Calculated properties

We ran LDA on Gd-doped wurtzite GaN with Gd on 33.3% of cation sites ((0001) film at +2% biaxial strain, one quasi-random Ga32Gd16N48 cell) (remark: not checked against measurements) and found that its clamped static relative permittivity perpendicular to the c axis is 12.73 and its ε_33^S (static) is 16.77.